Within revTPSS, Na₅CuN₂ in I4/mmm (uniaxially strained by +1% along [001]) is found to have a DOS within ~0.2 eV of E_F of 0.433 states/eV per atom. Within BEEF-vdW, Pd₃CoPtNi₅ in Pm (+3% isotropic strain within the (001) plane) is found to have a DOS within ~0.2 eV of E_F of 1.418 states/eV per atom, a spin polarization near the Fermi level of -73.73 % and a largest local spin magnetic moment μ_spin of 1.918 μ_B. Within r2SCAN+rVV10, Nb₃S₂Te₄ in P3m1 is found to have a DOS within ~0.2 eV of E_F of 1.037 states/eV per atom. Ga4SSe5 in C2/m was studied in r²SCAN, where its DOS within ~0.2 eV of E_F equals 0.099 states/eV per atom. HfRuGa₂ in Cmcm was studied in HSE06, where its DOS within ~0.2 eV of E_F equals 0.537 states/eV per atom. WNi₈ in I4/mmm (uniaxially strained by -1.2% along [100]) was studied in N12, where its DOS within ~0.2 eV of E_F equals 1.112 states/eV per atom, its E(ε) − E(0) equals 1.331 meV per atom and its σ_uniaxial (tensile > 0) equals -3.264 GPa. Ce₂FeGe₄ in Amm2 (uniaxially strained by -1% along [100]) was studied in PBEsol, where its DOS within ~0.2 eV of E_F equals 1.416 states/eV per atom, its spin polarization near the Fermi level equals -20.16 %, its largest local spin magnetic moment μ_spin equals 0.900 μ_B, its E(ε) − E(0) equals 1.001 meV per atom and its σ_uniaxial (tensile > 0) equals -1.622 GPa. Within r²SCAN, CaPt₂GaSn in P4/nmm is found to have a DOS within ~0.2 eV of E_F of 0.544 states/eV per atom. W₂Ru₅ in R3̄m was studied in WC, where its DOS within ~0.2 eV of E_F equals 1.140 states/eV per atom. Within PBEsol+U, La₂Au₄AgSn₃ in P4̄m2 is found to have a DOS within ~0.2 eV of E_F of 0.520 states/eV per atom. ZrIrCo₄ in F4̄3m (+1.5% strain along [001], no Poisson relaxation) was studied in PBEsol, where its DOS within ~0.2 eV of E_F equals 1.275 states/eV per atom, its spin polarization near the Fermi level equals -64.64 %, its largest local spin magnetic moment μ_spin equals 1.463 μ_B, its magnetocrystalline anisotropy K per atom (K > 0 for an easy axis) equals 0.077 meV per atom, its magneto-crystalline anisotropy energy (MAE) per volume (positive values favour an easy axis) equals 0.979 MJ/m³ and its orbital magnetic moment of the most magnetic element equals 0.060 μ_B. V₅S₄ in I4/m (-1.2% isotropic strain within the (100) plane) was studied in TASK, where its DOS within ~0.2 eV of E_F equals 0.549 states/eV per atom. In₃BiTe₂ in I4/mmm was studied in AM05, where its DOS within ~0.2 eV of E_F equals 0.387 states/eV per atom. In₂Ga₂SbTe₃ in Imm2 was studied in MS-PBEl, where its DOS within ~0.2 eV of E_F equals 0.334 states/eV per atom. Zn₂GaAl in C2/m (+2.4% biaxial strain parallel to (001), zero out-of-plane strain) was studied in r²SCAN (remark: doubtful: the k-mesh, or the interpolation on it, may be too coarse), where its DOS within ~0.2 eV of E_F equals 0.291 states/eV per atom and its mean Fermi speed equals 14.12 10⁵ m/s. RuPd5 in C2/m (+0.8% uniaxial strain along [100]) was studied in r²SCAN, where its DOS within ~0.2 eV of E_F equals 1.549 states/eV per atom, its E(ε) − E(0) equals 0.606 meV per atom and its σ_uniaxial (tensile > 0) equals 1.619 GPa. Within HSE06, Ga3PAs2 in P-3m1 (on the lattice of In3PAs2) is found to have a DOS within ~0.2 eV of E_F of 0.490 states/eV per atom. La4Ru4AlGa in C2 was studied in WC, where its DOS within ~0.2 eV of E_F equals 0.596 states/eV per atom. Within optB88-vdW, TiNb₂Ru₄Al in R3̄m is found to have a DOS within ~0.2 eV of E_F of 0.422 states/eV per atom. TiAgGa in P6₃/mmc (+0.5% isotropic strain within the (0001) plane) was studied in optB88-vdW, where its DOS within ~0.2 eV of E_F equals 0.928 states/eV per atom. Within N12, MgTaCo₂ in Fm3̄m (at the lattice parameters of MgTaIr₂) is found to have a DOS within ~0.2 eV of E_F of 0.537 states/eV per atom, a mean Fermi speed of 3.302 10⁵ m/s, a spin polarization near the Fermi level of 73.17 % and a largest local spin magnetic moment μ_spin of 0.642 μ_B. Mn₂Ir in Fd3̄m was studied in r²SCAN, where its DOS within ~0.2 eV of E_F equals 0.931 states/eV per atom, its spin polarization near the Fermi level equals 41.65 % and its largest local spin magnetic moment μ_spin equals 1.395 μ_B. Zr₅Ru₄In in P4/mmm (uniaxially strained by +1.2% along [100]) was studied in PBEsol (remark: doubtful), where its DOS within ~0.2 eV of E_F equals 0.348 states/eV per atom. SrLa₂Ag₃Au₃ in P6̄2m was studied in PBEsol, where its DOS within ~0.2 eV of E_F equals 0.688 states/eV per atom.